Simulation summary

| compound | symmetry | functional | remark | highest zone-center phonon [cm⁻¹] |
|---|---|---|---|---|
| Sn3CGe2 | Cm | PET-MAD-S 1.6 (machine-learned potential) | without LO-TO splitting | 550 |